Simulation summary

Y2SiTe [I4_1/amd] by r²SCAN => shear modulus 42 GPa, modulus of elasticity 104 GPa
Hf4N3 [R-3m] by r²SCAN => shear modulus 151 GPa, modulus of elasticity 373 GPa